DFT results

At the an optimally tuned hybrid with spin-orbit coupling level, potassium thallium aluminum fluoride (KTl2AlF6) [Fm-3m] shows a calculated band gap Eg of 8.0 eV.

At the r²SCAN+rVV10 level, sodium zinc arsenide (NaZnAs) [F-43m] shows a calculated band gap Eg of 0.3 eV.

According to r²SCAN+rVV10, UPTe [I4/mmm] has a calculated band gap Eg of 0.0 eV.

At the HSE06 hybrid DFT level, bismuth(III) chloride [P-1] shows a calculated band gap Eg of 4.1 eV.

At the r2SCAN meta-GGA level, CuGe2N3 [Imm2] shows a calculated band gap Eg of 0.0 eV.

According to HSE06 hybrid DFT, potassium calcium bismuth iodide (KCaBiI6) [P312] has a calculated band gap Eg of 3.0 eV.

At the r2SCAN meta-GGA level, Fe3Pd [Fm-3m] shows a calculated band gap Eg of 0.0 eV.

According to r²SCAN+rVV10, palladium(III) chloride [C2/c] has a calculated band gap Eg of 0.7 eV.

At the r²SCAN+rVV10 level, Co5Se4I2 [P-4m2] shows a calculated band gap Eg of 0.7 eV.

According to DFT (PBEsol), potassium lithium cobalt hydride (K2LiCoH6) [Fm-3m] has a calculated band gap Eg of 1.3 eV.

At the r2SCAN meta-GGA level, NaAcO2 [I41/amd] shows a calculated band gap Eg of 2.7 eV.

At the HSE06 hybrid DFT level, ordered CI6.5Cl2.5 [P1] shows a calculated band gap Eg of 1.9 eV.

According to HSE06 hybrid DFT, half-Heusler TiNiGe [F-43m] has a calculated band gap Eg of 0.8 eV.

At the HSE06 hybrid DFT level, defect chalcopyrite Al2HgTe4 shows a calculated band gap Eg of 1.9 eV.

According to r2SCAN meta-GGA, intermetallic Y3Ni2 [Cmmm] (no spin) has a calculated band gap Eg of 0.0 eV.

According to r²SCAN+rVV10, barium hafnium titanium sulfide (Ba2HfTiS6) [Cm] has a calculated band gap Eg of 0.4 eV.